First-principles data

single Sb adatom on clean NiSi(010) (Pnma setting with b as the shortest axis)
functional: r²SCAN+rVV10
remark: probably depends on the cell's size; the thin slab distorts; the surface is metastable, as it has a lower form
nearest-neighbor Si distance at the lowest-energy site: 2.53 Å
height h at the preferred adsorption site, above the top atom of the clean surface: 1.79 Å
net atomic charge from Bader analysis at the most stable site: 0.04 e
abs(μ$_{spin}$) on the adatom (Hirshfeld, lowest site): 0.00 μ_B